Within DFT (r2SCAN), InGaZnO4 (R3m) doped with tungsten to 4.9×10²⁰ atoms/cm³ (4% of the indium sites) (crystal with Ga and Zn in separate layers, periodic array of neutral dopants, at the undoped r2SCAN lattice, site symmetry 3m, no spin-orbit coupling) (remark: not checked against measurements; dopant states pin the Fermi level, so the carrier count is an estimate) is found to have an E − E_VBM of the second-lowest majority-spin W d level in the conduction band, band average of 2.42 eV, a minimum energy of the second-lowest majority-spin W d band within the conduction band, measured from the valence-band edge of 2.41 eV, a maximum energy of the second-lowest majority-spin W d level within the conduction band above the VBM of 2.42 eV, a tungsten (W) d level filling, second-lowest majority-spin level in the conduction band of 62 % and a W weight of the second-lowest majority-spin W d level in the CB of 73 %.